Calculated properties

Q: What does DFT (r2SCAN) give for CaIn2Sb (No. 123) (remark: doubtful)?
A: The avg. Fermi velocity vF is 8.040 10⁵ m/s.